DFT results

Calculations on ScTiO2(BO3) (No. 9) (temperature: 300, grain: 20) with Boltzmann equation in PET-MAD, on a structure that the potential relaxed and DFT didn't yield an off-diagonal share of the lattice thermal conductivity at 300 K in an MLIP-based BTE calculation of 11.69 %, a Γ_4ph/Γ_total of heat-carrying modes (300 K, BTE, ML potential) of 4.5 %, a phonon mean-free-path at a normalised accumulated thermal conductivity of 0.5 at 300 K (Peierls–Boltzmann equation, ML interatomic potential) of 17.4 nm, a κL along a at 300 K (MLIP, BTE) of 5.66 W/m·K, a MLIP-based phonon thermal conductivity in the b direction at 300 K from Boltzmann transport theory of 4.35 W/m·K and a c-axis phonon thermal conductivity κph at T = 300 K (Boltzmann transport equation, MLFF) of 6.18 W/m·K.
With Boltzmann equation in PET-MAD, on a structure that the potential relaxed and DFT didn't, we obtain for BiInSe (No. 62) (temperature: 300) an off-diagonal share of the lattice thermal conductivity at 300 K in an MLIP-based BTE calculation of 2.00 %, a Γ_4ph/Γ_total of heat-carrying modes (300 K, BTE, ML potential) of 14.0 %, a phonon mean-free-path at a normalised accumulated thermal conductivity of 0.5 at 300 K (Peierls–Boltzmann equation, ML interatomic potential) of 40.1 nm, a κL along a at 300 K (MLIP, BTE) of 2.01 W/m·K, a MLIP-based phonon thermal conductivity in the b direction at 300 K from Boltzmann transport theory of 4.53 W/m·K and a c-axis phonon thermal conductivity κph at T = 300 K (Boltzmann transport equation, MLFF) of 1.04 W/m·K.
With Boltzmann equation in PET-MAD, on a structure that the potential relaxed and DFT didn't, we obtain for MgCdS2 (No. 156) (temperature: 300) an off-diagonal share of the lattice thermal conductivity at 300 K in an MLIP-based BTE calculation of 2.40 %, a Γ_4ph/Γ_total of heat-carrying modes (300 K, BTE, ML potential) of 16.8 %, a phonon mean-free-path at a normalised accumulated thermal conductivity of 0.5 at 300 K (Peierls–Boltzmann equation, ML interatomic potential) of 33.6 nm, a κL along a at 300 K (MLIP, BTE) of 10.89 W/m·K, a MLIP-based phonon thermal conductivity in the b direction at 300 K from Boltzmann transport theory of 10.89 W/m·K and a c-axis phonon thermal conductivity κph at T = 300 K (Boltzmann transport equation, MLFF) of 3.13 W/m·K.
Calculations on Zn4PTe2I (I-42m) (temperature: 300) with Boltzmann equation in PET-MAD, on a structure that the potential relaxed and DFT didn't yield an off-diagonal share of the lattice thermal conductivity at 300 K in an MLIP-based BTE calculation of 3.35 %, a Γ_4ph/Γ_total of heat-carrying modes (300 K, BTE, ML potential) of 13.5 %, a phonon mean-free-path at a normalised accumulated thermal conductivity of 0.5 at 300 K (Peierls–Boltzmann equation, ML interatomic potential) of 58.3 nm, a κL along a at 300 K (MLIP, BTE) of 2.84 W/m·K, a MLIP-based phonon thermal conductivity in the b direction at 300 K from Boltzmann transport theory of 2.84 W/m·K and a c-axis phonon thermal conductivity κph at T = 300 K (Boltzmann transport equation, MLFF) of 3.22 W/m·K.